DFT results

Task: estimate the vdW-DF2 result for Zn6ZrO8 [Fm-3m].
Answer: bulk modulus K 116 GPa

Task: estimate the SevenNet-0 (machine-learned potential) result for Hf2Ti3VIn2C2 [Fmmm, orthorhombic].
Answer: bulk modulus K 154 GPa

Q: What does PBEsol give for BaAgBi [P-6m2, hexagonal]?
A: The bulk modulus K is 40 GPa.

Q: What does PBEsol0+SOC give for CsBiSTe [R3m]?
A: The bulk modulus K is 34 GPa.

Task: estimate the PBEsol result for BaCaH2O2At2 [Cm, monoclinic].
Answer: bulk modulus K 24 GPa

Q: What does PBEsol give for Zn3Ga3Sb2AsS3 [Cm, monoclinic]?
A: The bulk modulus K is 62 GPa.

Q: What does PBEsol give for Li2InGaTe4 [I-4, tetragonal]?
A: The bulk modulus K is 28 GPa.

Task: estimate the PET-OMat-S (machine-learned potential) result for TaAgAl2 [P4/mmm, tetragonal].
Answer: bulk modulus K 118 GPa